Simulation summary

Formula  Space group  System  Method  Result
orthorhombic Cr2PAs  No. 31  -  GGA-PBE  largest P–ligand distance in the first coordination shell 2.769 Å
orthorhombic indium aluminum phosphide (InAl2P3)  No. 25  +3% [010] uniaxial strain  r²SCAN  largest P–ligand distance in the first coordination shell 2.561 Å; average lateral strain -0.799 %
FeZnPBr  Pm  +1.6% biaxial strain in the (100) plane  GGA-PBE  largest P–ligand distance in the first coordination shell 2.517 Å; strain along the (100) plane normal -1.530 %
P  Cmce  +1% biaxial strain in the (010) plane  PBE+D3(BJ)  largest P–ligand distance in the first coordination shell 2.251 Å; strain along the (010) plane normal -0.102 %
orthorhombic MgCuPCl  No. 25  +0.75% [100] uniaxial strain  GGA-PBE  largest P–ligand distance in the first coordination shell 2.503 Å; average lateral strain -0.100 %
monoclinic Ta2Nb2AsP3  No. 5  +1% [100] uniaxial strain  r²SCAN  largest P–ligand distance in the first coordination shell 2.588 Å; average lateral strain -0.226 %
orthorhombic AlB5N3P3  No. 38  -  PBE+D3(BJ)  largest P–ligand distance in the first coordination shell 1.899 Å
Al4P3As  Cm  +1.2% biaxial strain in the (001) plane  GGA-PBE  largest P–ligand distance in the first coordination shell 2.411 Å; strain along the (001) plane normal -0.934 %
orthorhombic In3GaP2As2  No. 38  under 2 GPa pressure  GGA-PBEsol  largest P–ligand distance in the first coordination shell 2.529 Å; relative change in volume ΔV/V0 -2.875 %
orthorhombic In5Al2PAs6  No. 44  -0.5% biaxial strain parallel to (001)  GGA-PBEsol  largest P–ligand distance in the first coordination shell 2.553 Å; strain along the (001) plane normal 0.552 %
monoclinic InGa5P3As3  No. 8  -2.25% biaxial strain parallel to (001)  GGA-PBEsol  largest P–ligand distance in the first coordination shell 2.503 Å; strain along the (001) plane normal 1.687 %
orthorhombic TaNbAsP  No. 44  -3% [100] uniaxial strain  GGA-PBEsol  largest P–ligand distance in the first coordination shell 2.533 Å; average lateral strain 0.990 %
monoclinic indium gallium phosphide (InGa3P4)  No. 8  +3.6% biaxial strain parallel to (100)  GGA-PBEsol  largest P–ligand distance in the first coordination shell 2.565 Å; strain along the (100) plane normal -1.660 %
orthorhombic InAl2PAs2  No. 44  -  GGA-PBE  largest P–ligand distance in the first coordination shell 2.571 Å
monoclinic indium gallium aluminum phosphide (In2GaAl2P5)  No. 8  -3% biaxial strain parallel to (010)  GGA-PBE  largest P–ligand distance in the first coordination shell 2.529 Å; strain along the (010) plane normal 2.085 %
monoclinic GaAlNP  No. 8  +0.8% biaxial strain parallel to (001)  r²SCAN  largest P–ligand distance in the first coordination shell 2.382 Å; strain along the (001) plane normal -0.672 %